| Crystal | System | Functional | Remark | Result |
|---|---|---|---|---|
| fluorinated wurtzite ZnO(10-10), with 11.9 F per nm² | reaction Zn* + 2 F* + NH3(g) → Zn vacancy + ZnF(NH2)(g) + HF(g) at a top Zn atom (originally bonded to 4 F and 1 O), 1.34 nm² cell | rev-vdW-DF2//r²SCAN+rVV10 | r2SCAN+rVV10 missed its lab check on which materials etch; the surface is metastable, as it has a lower form | energy change of the overall reaction per etched atom 2.63 eV |
| adlayer of NH3 on the Si-terminated (111) surface of CoSi2 | slab cell with a surface area of 1.12 nm² | harmonic free energies on optB88-vdW//rev-vdW-DF2 | not checked against measurements; rough, and ignores reactions | steady coverage at thermodynamic equilibrium under 10 Pa NH3 at 200 °C 0.0 per nm²; steady coverage at thermodynamic equilibrium under 10 Pa NH3 at 300 °C 0.0 per nm²; steady coverage at thermodynamic equilibrium under 10 Pa NH3 at 400 °C 0.0 per nm² |
| gas-phase dissociative ionization e⁻ + InMe(OMe) → InMe + OCH3⁺ (rearranged) + 2 e⁻ | - | CCSD(T)//ωB97X-D3(BJ) | not checked against measurements | thermochemical onset at 0 K 9.00 eV |
| amorphous hydrogenated silicon carbonitride (a-SiCN:H) containing 39 at.% hydrogen (Si36N22C28H54 model) | reaction Si-H + NH3 → Si-NH2 + H2 of one molecule with one Si-H bond, scissile bond 1.5 Å, one site picked for a low-lying TS, Si reaction center bound to 2 H, 1 N and 1 C, departing H bound to 1 Si | rev-vdW-DF2 on r²SCAN+rVV10 geometries | not checked against measurements; the glass is a bond-switching model | pre-reactive complex energy relative to the separated reactants (free molecule and empty glass) -0.38 eV |
| amorphous indium gallium zinc oxide with an atomic ratio of In:Ga:Zn = 4:1:1 | In atom (with a share of the trapped electrons; neighbours O at 2.07, 2.10 and 2.19 Å; nearest metal In at 2.98 Å; 1.69 Å from the defect) at an O vacancy (charge 0; the missing O was bonded to 4 In; nearest metals In at 1.7 Å, In at 1.9 Å, In at 2.4 Å, In at 2.7 Å and In at 3.5 Å) | HSE06 on r²SCAN geometries | such values missed their lab check, which had only other elements; a learned potential made the glass; the sign means little, as η is near 1 | ¹¹⁵In nuclear quadrupole coupling constant (C_Q) -239 MHz; EFG asymmetry parameter η 0.87 |
| substitutional Cl impurity at a lattice site 2.2 Å beneath the (0001) surface of Ti | optimized geometry has Cl off its nominal site | BEEF-vdW on rescaled rev-vdW-DF2 geometries | the same calculation in rev-vdW-DF2 missed its lab check on pure metals; magnetic, but relaxed without spin; a whole plane shifted sideways, so it may depend on the slab's size; metastable, as a structure with a displaced host atom lies lower | incorporation energy of Cl in place of Ti (Cl supplied by gaseous HCl minus ½ H2, displaced atom going to crystalline Ti) 1.23 eV |
| gaseous Ni(CNMe)⁺ | doublet, cation of: (methyl isocyanide)nickel | ωB97X-D3(BJ) | - | Hirshfeld charge on Ni 0.62 e; Hirshfeld charge on the methyl isocyanide ligand 0.38 e; net Hirshfeld spin population at the Ni site 0.98; Hirshfeld spin population on the methyl isocyanide ligand 0.02 |
| c-BN | O substitutional on N (O_{N}), charge 0, spin 1/2, about Td symmetry, nucleus: N with 4 B at 1.56 to 1.57 Å, 3.88 Å from the atom with the most spin, mean of 12 alike | r²SCAN on HSE06 geometries | this charge is never the stable one; may not be the lowest state of this charge; not fully relaxed; the cell is far too small for this state | ¹⁴N quadrupole coupling constant e²qQ/h 0.05 MHz; site spin magnetisation (Voronoi-cell integration) 0.004 electrons |